According to G0W0@HSE06, Li2Mn3F8 (space group P-1) has a G0W0/HSE06 lowest spin-allowed direct bandgap of 7.84 eV, an exchange splitting of the conduction band minimum from G0W0 on top of HSE06 of 0.26 eV, a G0W0 quasiparticle band gap with an HSE06 starting point of 7.53 eV and a VBM exchange splitting ΔE_ex (G₀W₀/HSE06) of 0.28 eV.